Simulation summary

## BaLa2Cr2O7 (I4/mmm)
r²SCAN+U results
mean Bader basin volume (Ba): 20.5 Å³
mean Bader basin volume (La): 18.0 Å³
mean Bader basin volume (Cr): 7.5 Å³
mean Bader basin volume (O): 12.3 Å³